Compound	Space group	System	Functional	Remark	Result
Ni2CuAl	P4/mmm	-	r2SCAN+SOC	-	density of states within about 0.2 eV of the Fermi level 0.258 states/eV per atom
Ga2CuS4	P-3m1	-	DFT-LDA	-	density of states within about 0.2 eV of the Fermi level 0.380 states/eV per atom
Cd2CoPtN	P4/mmm	-	HSEsol	-	density of states within about 0.2 eV of the Fermi level 0.240 states/eV per atom; shear modulus (Hill average) 35.36 GPa; Young's modulus (Hill average) 98.24 GPa; elastic constant C11 194.4 GPa; elastic constant C12 79.24 GPa; elastic constant C13 101.7 GPa
Ga2Au2Sr	Fddd	-	GGA-PBEsol	-	density of states within about 0.2 eV of the Fermi level 0.467 states/eV per atom
CuMn4Hf5	P4/mmm	+2.4% uniaxial strain along [110], other dimensions held	HSEsol	-	density of states within about 0.2 eV of the Fermi level 0.595 states/eV per atom; spin polarisation near the Fermi level -40.82 %; largest spin moment on one atom 3.443 μB
AgAu6Ti	C2/m	-	optPBE-vdW	-	density of states within about 0.2 eV of the Fermi level 0.534 states/eV per atom
Al4CuPd3La2	P-4m2	-	LDA (VWN)	doubtful	density of states within about 0.2 eV of the Fermi level 0.733 states/eV per atom
Ni2Ca3O5	Cmmm	-	GGA-PBEsol	-	density of states within about 0.2 eV of the Fermi level 0.479 states/eV per atom; spin polarisation near the Fermi level -42.36 %; largest spin moment on one atom 0.232 μB
Bi2NiCu2Ag3	R3m	on the lattice of Ag3Cu2NiSn2	r2SCAN meta-GGA	-	density of states within about 0.2 eV of the Fermi level 0.242 states/eV per atom
TiFeRhGe	F-43m	on the lattice of MnFeRhGe	mBEEF	-	density of states within about 0.2 eV of the Fermi level 0.407 states/eV per atom; mean Fermi velocity 2.881 10⁵ m/s; spin polarisation near the Fermi level 98.22 %; largest spin moment on one atom 1.247 μB
Hg4PbS3Se2	I4mm	-	WC	-	density of states within about 0.2 eV of the Fermi level 0.300 states/eV per atom
Cu3Au2	C2/m	-	r2SCAN meta-GGA	-	density of states within about 0.2 eV of the Fermi level 0.279 states/eV per atom; energy relative to the R-3m structure -80.85 meV/atom
ZnPd	Pmmn	-	HSE06 hybrid DFT	-	density of states within about 0.2 eV of the Fermi level 0.242 states/eV per atom; mean Fermi velocity 10.98 10⁵ m/s; shear modulus (Hill average) 28.83 GPa; Young's modulus (Hill average) 80.23 GPa; Poisson's ratio (Hill average) 0.391; longitudinal speed of sound in a polycrystal 4.072 km/s
Pt2Cr2TiTa3	I4mm	on the lattice of Ta3TiMo2Pt2	r2SCAN meta-GGA	-	density of states within about 0.2 eV of the Fermi level 0.764 states/eV per atom
In2Cu2Ca2Ba	R-3m	-	r2SCAN+D3(BJ)	-	density of states within about 0.2 eV of the Fermi level 0.742 states/eV per atom
ZnAuPtPd	I4/mmm	-	DFT-LDA	-	density of states within about 0.2 eV of the Fermi level 0.334 states/eV per atom